We ran harmonic transition-state theory on rev-vdW-DF2 on SiCl2CH3* → CH3* + SiCl2* on Si-terminated RhSi(011) (MnP type, lattice parameters b < a < c) (remark: this method missed its lab check on barriers) and found that its log10 of the forward rate constant in s⁻¹ (200 °C) is 3.2, its log10 of the forward rate constant in s⁻¹ (300 °C) is 4.8, its log10 of the forward rate constant in s⁻¹ (400 °C) is 6.0 and its log10 of the backward rate constant in s⁻¹ (300 °C, per site at unit coverages) is 0.2. When the reaction Ir(C2H4)2(Cp)* + O* → Ir(C2H4)2* + cyclo[CH(O)CHCHCHCH]* on Ir(211) is calculated with harmonic transition-state theory on rev-vdW-DF2 (remark: this method missed its lab check on barriers; only an estimate, as no saddle converged), the log10 of the forward rate constant in s⁻¹ (200 °C, per site at unit coverages) is 3.4, the log10 of the forward rate constant in s⁻¹ (300 °C, per site at unit coverages) is 5.5, the log10 of the forward rate constant in s⁻¹ (400 °C, per site at unit coverages) is 7.1 and the log10 of the backward rate constant in s⁻¹ (300 °C, per site at unit coverages) is -5.3. We ran harmonic transition-state theory on optB88-vdW//rev-vdW-DF2 on *CH3CH(CH3)NCHCHNC(CH)CH3 → *CH3CH(CH3)NCCHNC(CH)CH3 + *H on the Al/Co-terminated CoAl(110) facet (remark: the same calculation in rev-vdW-DF2 missed its lab check on barriers; the program warned about an electronic state) and found that its log10 of the forward rate constant in s⁻¹ (200 °C) is 5.7, its log10 of the forward rate constant in s⁻¹ (300 °C) is 7.0, its log10 of the forward rate constant in s⁻¹ (400 °C) is 8.0 and its log10 of the backward rate constant in s⁻¹ (300 °C, per site at unit coverages) is 2.2. When the H-transfer step from adsorbed MoO(OH)I2 to the Mo(321) surface, MoO(OH)I2* → MoO2I2* + H* is calculated with harmonic transition-state theory on r2SCAN+rVV10//rev-vdW-DF2 (remark: the same calculation in rev-vdW-DF2 missed its lab check on barriers; a bond is so stretched that an adsorbate may be little more than its pieces; the barrier may be far too high, as the path may not begin at the reactant's lowest pose), the log10 of the forward rate constant in s⁻¹ (200 °C) is 5.9, the log10 of the forward rate constant in s⁻¹ (300 °C) is 7.1 and the log10 of the forward rate constant in s⁻¹ (400 °C) is 8.0. When the H-transfer step from adsorbed CHCHCCH2O to the Ru(10-15) surface, CHCHCCH2O* → CHCHCCHO* + H* is calculated with harmonic transition-state theory on rev-vdW-DF2 (remark: this method missed its lab check on barriers), the log10 of the forward rate constant in s⁻¹ (200 °C) is 8.9, the log10 of the forward rate constant in s⁻¹ (300 °C) is 9.8, the log10 of the forward rate constant in s⁻¹ (400 °C) is 10.4 and the log10 of the backward rate constant in s⁻¹ (300 °C, per site at unit coverages) is 4.7. We ran harmonic transition-state theory on r2SCAN+rVV10//rev-vdW-DF2 on Al(CH3)Cl* dissociation into AlCl* and CH3* on Ni(111) (remark: the same calculation in rev-vdW-DF2 missed its lab check on barriers) and found that its log10 of the forward rate constant in s⁻¹ (200 °C) is 8.0, its log10 of the forward rate constant in s⁻¹ (300 °C) is 8.6, its log10 of the forward rate constant in s⁻¹ (400 °C) is 9.1 and its log10 of the backward rate constant in s⁻¹ (300 °C, per site at unit coverages) is 8.0. When the reaction CH3OH* → CH3O* + H* on Si-terminated Mo3Si(110) is calculated with harmonic transition-state theory on optB88-vdW//rev-vdW-DF2 (remark: the same calculation in rev-vdW-DF2 missed its lab check on barriers), the log10 of the forward rate constant in s⁻¹ (200 °C) is 6.1, the log10 of the forward rate constant in s⁻¹ (300 °C) is 7.3, the log10 of the forward rate constant in s⁻¹ (400 °C) is 8.2, the log10 of the backward rate constant in s⁻¹ (300 °C, per site at unit coverages) is 3.5 and the log10 of the reaction probability per collision from the gas (300 °C) is -2.9. When *CH3CH2CH2 → *CH3CHCH2 + *H on the Co/Si-terminated CoSi(100) facet is calculated with harmonic transition-state theory on optB88-vdW//rev-vdW-DF2 (remark: the same calculation in rev-vdW-DF2 missed its lab check on barriers), the log10 of the forward rate constant in s⁻¹ (200 °C) is 5.9, the log10 of the forward rate constant in s⁻¹ (300 °C) is 7.2, the log10 of the forward rate constant in s⁻¹ (400 °C) is 8.1 and the log10 of the backward rate constant in s⁻¹ (300 °C, per site at unit coverages) is 7.5. We ran harmonic transition-state theory on RPBE//rev-vdW-DF2 on CH2NH_ads → CH2N_ads + H_ads on silicon-terminated Mo5Si3(110) and found that its log10 of the forward rate constant in s⁻¹ (200 °C) is -1.2, its log10 of the forward rate constant in s⁻¹ (300 °C) is 1.4, its log10 of the forward rate constant in s⁻¹ (400 °C) is 3.2, its log10 of the backward rate constant in s⁻¹ (300 °C, per site at unit coverages) is -0.4 and its log10 of the reaction probability per collision from the gas (300 °C) is -5.4. When breakdown of CHOH already adsorbed on Al-terminated θ-CuAl2(001) into co-products CH* and OH* is calculated with harmonic transition-state theory on r2SCAN+rVV10//rev-vdW-DF2 (remark: the same calculation in rev-vdW-DF2 missed its lab check on barriers), the log10 of the forward rate constant in s⁻¹ (200 °C) is 9.2, the log10 of the forward rate constant in s⁻¹ (300 °C) is 10.0, the log10 of the forward rate constant in s⁻¹ (400 °C) is 10.5 and the log10 of the backward rate constant in s⁻¹ (300 °C, per site at unit coverages) is -6.6. When the reaction SiH2CH3* → SiHCH3* + H* on Si-terminated TiSi(210) (axes b < c < a) is calculated with harmonic transition-state theory on optB88-vdW//rev-vdW-DF2 (remark: the same calculation in rev-vdW-DF2 missed its lab check on barriers), the log10 of the forward rate constant in s⁻¹ (200 °C) is 10.7, the log10 of the forward rate constant in s⁻¹ (300 °C) is 11.2, the log10 of the forward rate constant in s⁻¹ (400 °C) is 11.5 and the log10 of the backward rate constant in s⁻¹ (300 °C, per site at unit coverages) is 12.2. We ran harmonic transition-state theory on r2SCAN+rVV10//rev-vdW-DF2 on the NH3* + Cl* → NH2* + HCl* step on the (110) surface of RhAl with mixed Al/Rh termination (remark: the same calculation in rev-vdW-DF2 missed its lab check on barriers; only an estimate, as no saddle converged) and found that its log10 of the forward rate constant in s⁻¹ (200 °C, per site at unit coverages) is -3.6, its log10 of the forward rate constant in s⁻¹ (300 °C, per site at unit coverages) is -0.8, its log10 of the forward rate constant in s⁻¹ (400 °C, per site at unit coverages) is 1.1 and its log10 of the backward rate constant in s⁻¹ (300 °C, per site at unit coverages) is 11.4. When the reaction CCN* → CN* + C* on the Si-terminated tetragonal WSi2(112) surface is calculated with harmonic transition-state theory on optB88-vdW//rev-vdW-DF2 (remark: the same calculation in rev-vdW-DF2 missed its lab check on barriers), the log10 of the forward rate constant in s⁻¹ (200 °C) is -3.1, the log10 of the forward rate constant in s⁻¹ (300 °C) is -0.2 and the log10 of the forward rate constant in s⁻¹ (400 °C) is 1.9. When the reaction CHCHC* → CCHC* + H* on Rh(111) precovered with 4.0 I per nm² (1.01 nm² cell) is calculated with harmonic transition-state theory on optB88-vdW//rev-vdW-DF2 (remark: the same calculation in rev-vdW-DF2 missed its lab check on clean surfaces' barriers), the log10 of the forward rate constant in s⁻¹ (200 °C) is 4.5, the log10 of the forward rate constant in s⁻¹ (300 °C) is 6.0, the log10 of the forward rate constant in s⁻¹ (400 °C) is 7.1 and the log10 of the backward rate constant in s⁻¹ (300 °C, per site at unit coverages) is 9.0. When the surface reaction CH3N(CH3)CH2CN(CH2)CH3_ads → CH3N(CH2)CCH2_ads + N(CH3)2_ads on NiSi2(111), Si termination is calculated with harmonic transition-state theory on RPBE//rev-vdW-DF2, the log10 of the forward rate constant in s⁻¹ (200 °C) is 9.0, the log10 of the forward rate constant in s⁻¹ (300 °C) is 9.9, the log10 of the forward rate constant in s⁻¹ (400 °C) is 10.5 and the log10 of the backward rate constant in s⁻¹ (300 °C, per site at unit coverages) is 0.0. We ran harmonic transition-state theory on optB88-vdW//rev-vdW-DF2 on HCHO_ads → HCO_ads + H_ads on silicon-terminated TaSi2(10-12) (remark: the same calculation in rev-vdW-DF2 missed its lab check on barriers; the surface itself rearranges) and found that its log10 of the forward rate constant in s⁻¹ (200 °C) is 2.2, its log10 of the forward rate constant in s⁻¹ (300 °C) is 4.1, its log10 of the forward rate constant in s⁻¹ (400 °C) is 5.5, its log10 of the backward rate constant in s⁻¹ (300 °C, per site at unit coverages) is 7.4 and its log10 of the reaction probability per collision from the gas (300 °C) is 0.0. When scission of SiCl3F* into SiCl3* and F* on the (100) face of the δ phase of Ni2Si terminated by Ni (axes b < a < c) is calculated with harmonic transition-state theory on r2SCAN+rVV10//rev-vdW-DF2 (remark: the same calculation in rev-vdW-DF2 missed its lab check on barriers; only an estimate, as no saddle converged), the log10 of the forward rate constant in s⁻¹ (200 °C) is 1.4, the log10 of the forward rate constant in s⁻¹ (300 °C) is 3.4, the log10 of the forward rate constant in s⁻¹ (400 °C) is 4.8, the log10 of the backward rate constant in s⁻¹ (300 °C, per site at unit coverages) is 1.2 and the log10 of the reaction probability per collision from the gas (300 °C) is -4.2. When the elementary step H2* + Cl* → HCl* + H* on IrAl(110) with mixed Al/Ir termination is calculated with harmonic transition-state theory on optB88-vdW//rev-vdW-DF2 (remark: the same calculation in rev-vdW-DF2 missed its lab check on barriers; only an estimate, as no saddle converged), the log10 of the forward rate constant in s⁻¹ (200 °C, per site at unit coverages) is -4.5, the log10 of the forward rate constant in s⁻¹ (300 °C, per site at unit coverages) is -2.0, the log10 of the forward rate constant in s⁻¹ (400 °C, per site at unit coverages) is -0.3 and the log10 of the backward rate constant in s⁻¹ (300 °C, per site at unit coverages) is 1.6. When the elementary step SiH2I2* → SiH2I* + I* on Si-terminated MoSi2(10-11) (hexagonal phase) is calculated with harmonic transition-state theory on r2SCAN+rVV10//rev-vdW-DF2 (remark: the same calculation in rev-vdW-DF2 missed its lab check on barriers; the surface itself rearranges), the log10 of the forward rate constant in s⁻¹ (200 °C) is 8.8, the log10 of the forward rate constant in s⁻¹ (300 °C) is 9.4, the log10 of the forward rate constant in s⁻¹ (400 °C) is 9.9, the log10 of the backward rate constant in s⁻¹ (300 °C, per site at unit coverages) is -4.1 and the log10 of the reaction probability per collision from the gas (300 °C) is -2.2. When CH2C* → CH2* + C* on Cu(111) is calculated with harmonic transition-state theory on optB88-vdW//rev-vdW-DF2 (remark: the same calculation in rev-vdW-DF2 missed its lab check on barriers), the log10 of the forward rate constant in s⁻¹ (200 °C) is -15.3, the log10 of the forward rate constant in s⁻¹ (300 °C) is -10.4, the log10 of the forward rate constant in s⁻¹ (400 °C) is -7.1 and the log10 of the backward rate constant in s⁻¹ (300 °C, per site at unit coverages) is 10.6. We ran harmonic transition-state theory on RPBE//rev-vdW-DF2 on *TiH(NH)F → *Ti(NH)F + *H on the N/Ti-terminated TiN(100) facet and found that its log10 of the forward rate constant in s⁻¹ (200 °C) is -2.4, its log10 of the forward rate constant in s⁻¹ (300 °C) is 0.4, its log10 of the forward rate constant in s⁻¹ (400 °C) is 2.3 and its log10 of the backward rate constant in s⁻¹ (300 °C, per site at unit coverages) is 8.9. When the reaction SiH2OC(CH3)(CHC(CH3)(O))* → SiHOC(CH3)(CHC(CH3)(O))* + H* on Sc/Si-terminated ScSi(010) (axes c < a < b) is calculated with harmonic transition-state theory on RPBE//rev-vdW-DF2 (remark: the program warned about an electronic state; the barrier may be too low, as DFT didn't follow the whole path), the log10 of the forward rate constant in s⁻¹ (200 °C) is 8.2, the log10 of the forward rate constant in s⁻¹ (300 °C) is 9.0, the log10 of the forward rate constant in s⁻¹ (400 °C) is 9.6 and the log10 of the backward rate constant in s⁻¹ (300 °C, per site at unit coverages) is 6.5. We ran harmonic transition-state theory on optB88-vdW//rev-vdW-DF2 on the reaction cyclo[CH(SiCl3)CHCHCHCH]* → cyclo[CH(SiCl2)CHCHCHCH]* + Cl* on Ni/Si-terminated NiSi(010) (axes b < a < c) (remark: the same calculation in rev-vdW-DF2 missed its lab check on barriers) and found that its log10 of the forward rate constant in s⁻¹ (200 °C) is -1.9, its log10 of the forward rate constant in s⁻¹ (300 °C) is 0.7, its log10 of the forward rate constant in s⁻¹ (400 °C) is 2.6, its log10 of the backward rate constant in s⁻¹ (300 °C, per site at unit coverages) is -7.5 and its log10 of the reaction probability per collision from the gas (300 °C) is -0.1. We ran harmonic transition-state theory on r2SCAN+rVV10//rev-vdW-DF2 on the reaction C6H6* → cyclo[CCHCHCHCHCH]* + H* on Si-terminated C54-TiSi2(111) precovered with 18.4 Si per nm² (surface cell area 1.36 nm²) (remark: the same calculation in rev-vdW-DF2 missed its lab check on clean surfaces' barriers; the surface itself rearranges; the layer rearranges into a lower form than its reference; an adsorbed state may be short-lived; the layer is metastable; only an estimate, as no saddle converged) and found that its log10 of the forward rate constant in s⁻¹ (200 °C) is 8.3, its log10 of the forward rate constant in s⁻¹ (300 °C) is 9.4, its log10 of the forward rate constant in s⁻¹ (400 °C) is 10.1 and its log10 of the backward rate constant in s⁻¹ (300 °C, per site at unit coverages) is -3.0. We ran harmonic transition-state theory on RPBE//rev-vdW-DF2 on SiCl2N(C(CH3)(NCH(CH3)2))(CH(CH3)2)* → iPr-amd* + SiCl2* on the Si-terminated CoSi2(111) surface (iPr-amd: N,N'-diisopropylacetamidinate) and found that its log10 of the forward rate constant in s⁻¹ (200 °C) is -0.3, its log10 of the forward rate constant in s⁻¹ (300 °C) is 1.9, its log10 of the forward rate constant in s⁻¹ (400 °C) is 3.5 and its log10 of the backward rate constant in s⁻¹ (300 °C, per site at unit coverages) is 1.9. When the formation of Mo(NH2)* and (CH3)3CNH* from Mo((CH3)3CNH)(NH2)* on the Mo/N-terminated (001) facet of β-phase Mo2N is calculated with harmonic transition-state theory on rev-vdW-DF2 (remark: this method missed its lab check on barriers; the program warned about an electronic state), the log10 of the forward rate constant in s⁻¹ (200 °C) is 1.8, the log10 of the forward rate constant in s⁻¹ (300 °C) is 3.8 and the log10 of the forward rate constant in s⁻¹ (400 °C) is 5.1. We ran harmonic transition-state theory on RPBE//rev-vdW-DF2 on the H-transfer step from adsorbed CH3CH2OH to the Co(0001) surface, CH3CH2OH* → CH3CHOH* + H* and found that its log10 of the forward rate constant in s⁻¹ (200 °C) is 1.9, its log10 of the forward rate constant in s⁻¹ (300 °C) is 3.7, its log10 of the forward rate constant in s⁻¹ (400 °C) is 4.9, its log10 of the backward rate constant in s⁻¹ (300 °C, per site at unit coverages) is 8.1 and its log10 of the reaction probability per collision from the gas (300 °C) is -13.6. We ran harmonic transition-state theory on rev-vdW-DF2 on the reaction Ta(CH3)F4* → TaF4* + CH3* on Al-terminated Al3Ta(110) (remark: this method missed its lab check on barriers) and found that its log10 of the forward rate constant in s⁻¹ (200 °C) is 9.7, its log10 of the forward rate constant in s⁻¹ (300 °C) is 10.2, its log10 of the forward rate constant in s⁻¹ (400 °C) is 10.6 and its log10 of the backward rate constant in s⁻¹ (300 °C, per site at unit coverages) is 7.7.